Simulation summary

formula, space group, case, theory, remark, result
Au4Sn3, I-43d, "Bi_Sn center, site fraction 1/12", GGA-PBEsol, -, N(E) within ~0.4 eV of E_F 0.361 states/eV per atom
NbRuPt2, P4/mmm, -, PBEsol+SOC, -, N(E) within ~0.4 eV of E_F 0.590 states/eV per atom
CeIrIn5, P4/mmm, "Sn_In center (12-fold site), site fraction 1/20", HSE12, -, N(E) within ~0.4 eV of E_F 0.296 states/eV per atom; spin polarization near the Fermi level -3.51 %; total spin moment per cell 3.765 μ_B; maximum site-projected spin moment 0.983 μ_B
YbCuSb, P63/mmc, "Ag_Cu center, site fraction 1/8", BEEF-vdW, doubtful, N(E) within ~0.4 eV of E_F 0.087 states/eV per atom